Calculated properties

Compound, Symmetry, Case, Functional, Formation energy [eV per atom]
SnGe2C, P3m1, -, r2SCAN+rVV10, 0.5
HgZnSe2, P3m1, P3m1 order with 12% unlike pairs, r²SCAN, -0.5
Al2B2N3As, Pmm2, -, PET-OMat-S (machine-learned potential), -0.5
VFeGe, P-62m, -, GGA-PBEsol, -0.3